Calculated properties

- cubic MgTiIrAl (F-43m), $\mathrm{Tl_{Al}}$, Tl doping level: 25%: r²SCAN theoretical width of the largest electronic gap close to E$_{F}$ 0.962 eV, theoretical E$_{LUMO}$ − E$_{HOMO}$ 0.962 eV
- Ta2V3Sn (P63/mmc): r²SCAN+D3(BJ)-ATM E$_{f}$ -0.1 eV per atom
- rhombohedral LaNiAl$_{4}$Ge$_{2}$ (R-3m): r²SCAN unit-cell parameter a 4.123 Å, cell length c 31.77 Å, density ρ 4.801 g/cc, ⟨d$_{NN}$⟩ 2.539 Å, shortest interatomic distance 2.384 Å
- monoclinic La$_{2}$Rh$_{2}$Zn (C2/c): GGA-PBEsol E$_{f}$ -0.6 eV per atom
- (0 1 0)-oriented monoclinic Zr$_{2}$CoNi surface (P2$_{1}$/m), d$_{slab}$ = 6.0 Å: GGA-PBEsol surface energy σ 2.1 J m⁻²
- orthorhombic CaYCuSTe$_{2}$ (Cmcm), $\mathrm{Na_{Ca}}$, 1 in every 6 substituted: GGA-PBEsol substitutional energy 1.9 eV
- A15 Nb$_{3}$Al (Pm-3n), $\mathrm{Lu_{Nb}}$, Lu doping level: 16.7%: SCAN density of states within about 0.4 eV of the Fermi energy 1.110 states/eV per atom
- tetragonal Sc$_{5}$Pt$_{4}$Ga (P4/mmm): r²SCAN density of states within about 0.4 eV of the Fermi energy 0.553 states/eV per atom
- K2VCl3F (Immm), (010) surface, 4.9 Å film: r²SCAN (remark: not the ground state) ionization potential (IP) 3.4 eV
- Ga3AlB3N7 (R3m), O substituting for N (site 7 of 7), 3.57% O: r²SCAN unit-cell parameter a 2.918 Å, cell length c 50.56 Å, average distance from the dopant site to its nearest neighbor 1.708 Å, change in cell volume per atom -0.157 %
- tetragonal Mg$_{2}$Y$_{2}$AgAu$_{3}$ (I4mm): MACE-MPA-0 (machine-learned potential) atomic volume 21 A^3/atom
- (10-11)-oriented rhombohedral V$_{4}$Cr surface (R-3m), d$_{slab}$ = 13.8 Å: HSE06 density of states within about 0.2 eV of the Fermi energy 0.764 states/eV per atom
- (11-20)-oriented rhombohedral LaZnAsN surface (R3m), d$_{slab}$ = 4.0 Å: HSE06 theoretical E$_{gap}$ 0.0 eV
- (11-20)-oriented rhombohedral Mn$_{2}$FeCo surface (R3m), d$_{slab}$ = 7.3 Å: r²SCAN net spin moment 3.1 μB per atom
- monoclinic La$_{3}$Ni$_{7}$Cu$_{2}$ (C2/m), $\mathrm{Ag_{Ni}}$ (6-fold site), 1 in every 21 substituted: r²SCAN density of states within about 0.4 eV of the Fermi energy 0.636 states/eV per atom
- Al2PSb (R3m), neutral Al vacancy (next to 3 P and 1 Sb), 72-atom cell, from the pure elements: HSE06 (remark: doubtful: it includes the strain energy of another functional's geometry) formation energy 3.5 eV